{"formula": "monoclinic-phase HfO2 (-111), bare, then loaded with HBr at 0.8 per square nanometre", "case": "recoil ejection of H from the surface, one trajectory with 5.704 eV imparted along the outward normal to H lying 0.39 Å below the uppermost atom and held to the surface by 1 H-O bond, 1.31 nm² surface cell at 0 K", "xc": "r²SCAN molecular dynamics", "magnetic moment within the H's atomic spheres (at 1.74 fs) [μB]": 0.00, "magnetic moment within the H's atomic spheres (at 4.18 fs) [μB]": 0.00, "magnetic moment within the H's atomic spheres (at 9.28 fs) [μB]": 0.34, "magnetic moment within the H's atomic spheres (at 18.51 fs) [μB]": 0.38}